First-principles data

β-Si3N4 (P6_3/m, #176), interstitial tantalum, charge +1, spin 1, about S6 symmetry, nucleus: Si with 4 N at 1.71 to 1.77 Å, 2.82 Å from the atom with the most spin, mean of 6 alike by r2SCAN on HSE06 geometries (remark: the isotropic part lacks core polarization) => isotropic ²⁹Si hyperfine coupling a 0.87 MHz, axial ²⁹Si hyperfine coupling b (A∥ = a + 2b) -0.46 MHz